DFT results

formula  symmetry  case  method  remark  result
fcc Ir  -  Si-vacancy complex, lowest-energy structure on the migration pathway  RPBE  the same calculation in PBEsol missed its lab check  V_rel -6.8 Å3
TiO₂ (rutile phase, 8-f.u. supercell, 1 Ti replaced with Te)  -  stress-free, space group Cm  PBEsol  not checked against measurements  frequency of the lowest optical mode at Γ in the 24-atom cell without LO-TO splitting 44 1/cm; highest optical phonon frequency at q = 0 (24-atom cell, no non-analytical correction) 772 1/cm
clean Mo(110)  -  Si atom (in SiH; bonded to H, and to 4 Mo of the surface) of reacted SiH4 (split into SiH (on Mo) and 3 × H (on Mo)), surface coverage 0.89 nm⁻²  r2SCAN on r2SCAN+rVV10 geometries  other products may be lower  ground-state Bader charge of Si 0.48 e; net Bader charge of the core-ionized silicon atom, core-hole charge included -0.26 e; Bader electron gain ΔN of the adsorbate in response to core ionization (overestimates the transferred charge) 1.41
electron ionization of gaseous SnH₂(C₂H₄) with neutral loss of SnH₂ to leave C₂H₄⁺ and 2 free electrons  -  -  B2GP-PLYP-D3(BJ)//ωB97X-D3(BJ)  not checked against measurements  thermochemical threshold E_th(0 K) 10.85 eV
intermetallic Ba₃Al₅  No. 194  r²SCAN geometry  r2SCAN + Boltzmann transport with a constant mean free path  this method missed its lab check; the mean Hall coefficient's sign depends on the scattering that is assumed  ordinary low-field Hall coefficient R_H for B ∥ a at 295 K (negative for electrons) 5.25 ×10⁻¹⁰ m³/C; ordinary part of the weak-field Hall coefficient at 295 K for H//c (R_H < 0 if electron-like) -0.688 ×10⁻¹⁰ m³/C; direction-averaged ordinary low-field Hall coefficient R_H at 295 K (negative for electrons) 3.27 ×10⁻¹⁰ m³/C
the gas-phase dissociation CrO2HEt → CrO2Et + H  -  -  B2GP-PLYP-D3(BJ)//ωB97X-D3(BJ)  not checked against measurements; the double hybrid and the other functionals disagree; spin-contaminated  D_0 3.46 eV
reaction Ti(cyclo[CCHCHCHCH])* → Ti* + cyclo[CCHCHCHCH]* on Si-terminated C54-TiSi2(111) precovered with 8.8 Si per nm²  -  1.36 nm² of surface per periodic cell  optB88-vdW//rev-vdW-DF2  this method puts whole depositions too far uphill  ΔE_r (each adsorbed species calculated separately) 1.88 eV
amorphous SiOCN network in which 11% of the atoms are hydrogen (simulation cell Si₄₀O₄₀N₁₈C₁₀H₁₄)  -  one N2 molecule, bottleneck in one glass model, ring made of 7 Si, 2 N and 5 O atoms, centred 1.76 Å from the nearest unperturbed host atom, closest guest–host contact N–O at 2.38 Å  PBE0-D3(BJ) on r2SCAN+rVV10 geometries  not checked against measurements; the glass is a bond-switching model; for the intact gas, which may also react with the glass  E_TS − E_gas for permeation (TS: highest point of the easiest path through the glass, gas: free-gas reference state) 2.13 eV; diffusion barrier (highest point on the lowest-barrier path through the glass, relative to the lowest-energy site) 2.46 eV
clean Ru(0001)  -  reaction Ru(EtCp)(NC4H4) → Ru(EtCp)* + NC4H4* (Ru(EtCp)(NC4H4) = (ethylcyclopentadienyl)(pyrrolyl)ruthenium) at a full inhibitor layer of bis(dimethylamino)dimethylsilane (bound by SiMe2(NMe2)2 → SiC6H17N2* + ½ H2; 1.9 per nm²), cell footprint 1.57 nm²  r2SCAN+rVV10  not checked against measurements; the inhibitors move aside, over an unknown barrier; the top may be a constrained point on the way into the layer  E_TS relative to the separated reactants 0.97 eV; change in transition-state energy on inhibition, inhibited minus uninhibited, most favourable site on each surface 4.57 eV
CHF₃ adsorbed on H-terminated Si(111), with one H on each top Si atom  -  undissociated, 0.87 molecules/nm²  HSE06-D3//r2SCAN+rVV10  not checked against measurements  adsorption energy, defined as E(adsorbate/surface) − E(surface) − E(free adsorbate) -0.14 eV
single Pb adatom on a MoS₂ monolayer  -  -  HSE06+D3(BJ)//r2SCAN+rVV10  the same calculation in r2SCAN+rVV10 missed its lab check on metal adatoms  adsorption energy referenced to the isolated gas-phase atom (negative if bound) -1.310 eV
gaseous GaCl(PH3)  -  name: chloro(phosphine)gallium  ωB97X-D3(BJ)  -  energy of zero-point vibrations 0.737 eV; lowest harmonic frequency 96 1/cm; highest normal-mode frequency (harmonic) 2504 1/cm
CHCHCH on Si-terminated TaSi₂(101̄2)  -  -  RPBE//rev-vdW-DF2  the same calculation in rev-vdW-DF2 missed its lab check  formation energy relative to CH₄(g) and H₂(g) 3.32 eV
formation of the MoOF₂⁺/F⁻ ion pair in electron collisions with free MoOF₃ molecules  -  -  B2GP-PLYP-D3(BJ)//ωB97X-D3(BJ)  not checked against measurements  thermochemical threshold E_th(0 K) 10.73 eV
GeSi₃  No. 115  substitutional Rh impurity at the Si site, ordered alloy, 4-fold Si-coordinated 1c site, mean host bond length 2.36 Å  HSE06  less sure for a partly filled d or f shell; this method missed its lab check  donor level (+/0) above E_v 0.43 eV; donor level (+/0) below E_c 0.49 eV; acceptor level (0/-) above E_v 0.67 eV; acceptor level (0/-) below E_c 0.26 eV
PtAl  P213  interstitial Pt  r2SCAN  not checked against measurements  E_f,eff (300 °C, stoichiometric composition) 4.14 eV
Ruddlesden-Popper Sr2TiO4  -  (001) film at -1% biaxial strain, space group I4/mmm, the ideal Ruddlesden-Popper cell's axes a ≤ b  LDA  not checked against measurements  a 3.796 angstrom; lattice parameter b 3.796 angstrom; cell length c 12.460 angstrom; volume per f.u. 89.77 Å3; ⟨B–X–B⟩ angle (B = octahedral cation, X = bridging anion) 180.0 deg
SiH₃I* → SiH₂I* + H* on Cu(111)  -  -  optB88-vdW//rev-vdW-DF2  the same calculation in rev-vdW-DF2 missed its lab check  E_a from the adsorbed reactant 0.03 eV; transition-state energy referenced to the vapour-phase reactant -0.49 eV
SrZrO₃ (perovskite)  -  pseudomorphic (001) layer, equibiaxial strain -3%, crystal symmetry P21/m, pseudocubic axis convention a ≤ b  LDA  not checked against measurements  a 3.933 angstrom; lattice parameter b 3.933 angstrom; cell length c 4.157 angstrom; volume per f.u. 64.32 Å3; ⟨B–X–B⟩ angle (B = octahedral cation, X = bridging anion) 153.0 deg; greatest deviation of any interaxial angle from 90° 0.2 deg
T-phase (P42/nmc) Hf₀.₅Zr₀.₅O₂ (110) film with 6 layers of metal ions and vacuum on both sides  -  indexing cell: 3.6 × 3.6 × 5.2 Å, cation order: alternating Hf/Zr planes, biaxial strain: -1.5%, adsorbates: none  r2SCAN+rVV10  not checked against measurements; it may have no barrier to the lower form; only metastable; the k-mesh can miss a band edge  energy from the valence band maximum to the vacuum level (average of both surfaces) 7.64 eV; χ (mean of both faces) 3.70 eV; computed E_g (counting any surface states) 3.94 eV
gas-phase EI fragmentation pathway SbH₂Br + e⁻ → SbH₂ + Br⁺ + 2e⁻  -  -  r2SCAN-D4//ωB97X-D3(BJ)  not checked against measurements  thermochemical threshold E_th(0 K) 14.52 eV
gas-phase dissociation GeMe2(NH2)2⁺ → GeMe2(NH2)⁺ + NH2  -  -  ωB97M-V//ωB97X-D3(BJ)  not checked against measurements  energy of dissociation at 0 K 1.41 eV
nitrogen incorporated in place of oxygen in an amorphous In-Ga-O network (In-to-Ga ratio of 1 to 5)  -  site: O, original first shell: 3 Ga at 1.91/2.06/2.07 Å + 1 In at 2.33 Å  HSE06  a learned potential made the glass; not checked against measurements, and a related check on crystals missed; a single hole may be bound too weakly; one site in one model  correlation energy U -0.52 eV
dissociation of CHNH* into HCN* and H* on N-terminated ε-TaN(101̄1)  -  -  optB88-vdW//rev-vdW-DF2  not checked against measurements  ΔE_r (each adsorbed species calculated separately) -0.46 eV